gaseous TaCl4(acac), name: (acetylacetonato)tetrachlorotantalum | G0W0@ωB97X-D3(BJ)//ωB97X-D3(BJ) (remark: not checked against measurements) | vertical ionization energy from occupied level 25 (counted from the HOMO, degenerate levels as one) 23.7 eV | vertical ionization energy from occupied level 26 (counted from the HOMO, degenerate levels as one) 24.1 eV | vertical ionization energy from occupied level 27 (counted from the HOMO, degenerate levels as one) 24.7 eV | vertical ionization energy from occupied level 28 (counted from the HOMO, degenerate levels as one) 24.9 eV | vertical ionization energy from occupied level 29 (counted from the HOMO, degenerate levels as one) 25.7 eV | vertical ionization energy from occupied level 30 (counted from the HOMO, degenerate levels as one) 32.8 eV
gaseous WCl5(thf), name: pentachloro(tetrahydrofuran)tungsten | G0W0@ωB97X-D3(BJ)//ωB97X-D3(BJ) (remark: not checked against measurements) | vertical ionization energy from occupied level 25 (counted from the HOMO, degenerate levels as one) 21.0 eV | vertical ionization energy from occupied level 26 (counted from the HOMO, degenerate levels as one) 21.0 eV | vertical ionization energy from occupied level 27 (counted from the HOMO, degenerate levels as one) 24.5 eV | vertical ionization energy from occupied level 28 (counted from the HOMO, degenerate levels as one) 24.5 eV | vertical ionization energy from occupied level 29 (counted from the HOMO, degenerate levels as one) 24.5 eV | vertical ionization energy from occupied level 30 (counted from the HOMO, degenerate levels as one) 24.6 eV